Computed values

crystal, space group, system, functional, result, measured
β-Co(110) surface, -, slab thickness = 7.4 Å, EAM (force field), surface energy 2.28 J/m², "Co (Fm-3m): mean surface energy 2.282 J/m² (high temperature, near melting point)"
defect chalcopyrite HgGa2S4, -, -, PBE0@PBE, calculated widest gap near the Fermi level 3.175 eV; calculated gap between filled and empty levels 3.175 eV, "band gap 2.84 eV (300 K, same data interpreted as direct gap, unpolarized, optical measurements)"
CsHF2, -, "slab model of the (100) surface, film thickness ~9 Å, plane indexed on the ordered lattice, Br replacing the outermost F atoms", HSE, electron affinity 1.84 eV, -
SiO2(010) surface, No. 33, slab thickness = 14.1 Å, HSE06@PBE, electron affinity 3.72 eV, "SiO2 (amorphous): electron affinity 0.9 eV (300 K, approximate)"
Mg2Bi3SbO12, No. 35, -, r²SCAN+D3(BJ), energy of formation -1.57 eV per atom, -
ordered Hf0.5Zr0.5N, No. 59, -, GGA-PBEsol, bulk modulus 273 GPa, -
ScGaO3, R-3, "(11-20) surface, 5.2 Å film", GGA-PBE, ionization potential 6.52 eV, -
delta′-NbN(10-10) surface, -, slab thickness = 10.3 Å, BLYP, calculated band gap 0.00 eV, "bulk NbN (δ, cubic, Fm-3m): band gap 0 eV (a metal, no gap)"
ordered ZnS0.5Se0.5(010) surface, No. 8, slab thickness = 5.8 Å, LDA, ionization potential 6.12 eV, -
ordered Zr0.5Ti0.5O2, No. 119, -, MACE-MPA-0 (machine-learned potential), volume 13.4 Å³ per atom, -
Nb3WSi8, Immm, "neutral Nb vacancy (site 1 of 2), 36-atom cell, from the pure elements", GGA-PBE, defect formation energy 4.38 eV, -
HfZrSiGe, No. 31, -, r²SCAN, density of states within about 0.4 eV of the Fermi level 0.252 states/eV per atom, -
ordered InP0.2As0.8(100) surface, No. 119, slab thickness = 4.3 Å, SevenNet-l3i5 (machine-learned potential), surface energy 0.39 J/m², -
CuAu-ordered GaAlAs2, P-4m2, "neutral As-on-Ga antisite, 64-atom cell, from the pure elements", PET-OMat-S (machine-learned potential), defect formation energy 1.74 eV, -
HfSiC2(11-20) surface, No. 160, slab thickness = 6.6 Å, GGA-PBE, electron affinity 2.94 eV, -
Ge3C(10-10) surface, No. 186, slab thickness = 9.3 Å, GGA-PBEsol, mean distance to the nearest neighbour 2.106 Å; distance between the film's outermost nuclei 8.007 Å; shortest distance between two atoms 1.857 Å, -